{"formula": "gas-phase dissociative electron attachment e⁻ + n-C4F9 → C2F5⁻ + C2F4", "case": "parent molecule: nonafluorobutyl radical", "xc": "r2SCAN-D4//ωB97X-D3(BJ)", "remark": "not checked against measurements", "thermochemical threshold at 0 K [eV]": -0.05}
{"formula": "Al(C2H5)Cl2 adsorbed on Al-terminated Al3Ti(110)", "xc": "rev-vdW-DF2", "remark": "this method missed its lab check on binding energies", "Gibbs free energy change on adsorption (harmonic) at 200 °C and 10 Pa [eV]": -0.48, "Gibbs free energy change on adsorption (harmonic) at 300 °C and 10 Pa [eV]": -0.21, "Gibbs free energy change on adsorption (harmonic) at 400 °C and 10 Pa [eV]": 0.06}
{"formula": "La-substituted m-phase ZrO2 (P21/c) with a La cation fraction of 12.5% and a compensating O-vacancy fraction of 3.12%", "case": "clamped to the polar phase's (001) plane at 0% biaxial strain, in its own lowest orientation, one quasi-random Zr28La4O62 cell", "xc": "r2SCAN+rVV10", "mean Born effective charge on La atoms [e]": 4.30, "mean Born effective charge on Zr atoms [e]": 5.25, "mean Born effective charge on O atoms [e]": -2.65}
{"formula": "reaction Mo((CH3)3CN)2(N(CH3)2)2* → Mo((CH3)3CN)2(N(CH3)2)* + N(CH3)2* on Si-terminated tetragonal MoSi2(112)", "xc": "r2SCAN+rVV10//rev-vdW-DF2", "remark": "this method puts whole depositions too far uphill", "ΔE_r (each adsorbed species calculated separately) [eV]": -1.59}